Calculated properties

Task: estimate the r2SCAN meta-GGA result for a Ga atom (neighbours O at 1.85, 1.88 and 1.90 Å; H at 1.53 Å; nearest metal Ga at 2.97 Å; 1.53 Å from the defect) at interstitial H (charge -1; as H on metal; nearest metals Ga at 1.5 Å, In at 3.0 Å, Ga at 3.2 Å, Ga at 3.4 Å and Ga at 3.5 Å) in low-density amorphous InGaZnO<sub>4</sub> (4.75 g/cm³) (remark: such values missed their lab check; a learned potential made the glass; usually not the lowest form at this charge).
Answer: gallium-71 quadrupolar coupling C_Q -31.5 MHz and η<sub>Q</sub> 0.28